First-principles data

Hg4SSe3 (space group Cm) by HSE => ΔHf -0.29 eV atom⁻¹
TiPdGe (space group No. 189) by HSE (remark: doubtful: it includes the strain energy of another functional's geometry) => ΔHf -0.80 eV atom⁻¹
Al2InGaNSb3 (space group Amm2) by HSE => ΔHf -0.08 eV atom⁻¹
MgCu2SiTe3Se (space group No. 8) by r²SCAN+SOC => ΔHf -0.40 eV atom⁻¹